K3NaTe2O8 [P-3m1]
functional: SevenNet-0+D3(BJ) (machine-learned potential)
shear modulus (Hill average): 12.77 GPa
Young's modulus (Hill average): 33.74 GPa
elastic constant C11: 51.87 GPa
elastic constant C12: 21.88 GPa
elastic constant C13: 13.20 GPa
elastic constant C33: 85.22 GPa